Calculated properties

In(C<sub>3</sub>H<sub>7</sub>NO<sub>2</sub>)(OH)(H<sub>2</sub>O)<sub>4</sub>²⁺ (aq) (octahedral, singlet, ligand bound by 1 carboxyl O, protonated at amine N; ligand, in any protonation state: L-alaninate) was studied in ωB97M-V/SMD//B3LYP-D4 with no outer waters, where its net atomic charge of indium from intrinsic atomic orbitals equals 1.64 e, its intrinsic atomic orbital charge on the L-alaninate ligand equals 0.37 e, its IAO charge per coordinated H2O (avg.) equals 0.15 e, its IAO charge on the hydroxide ligand equals -0.61 e and its IAO charge on the most positive H equals 0.440 e.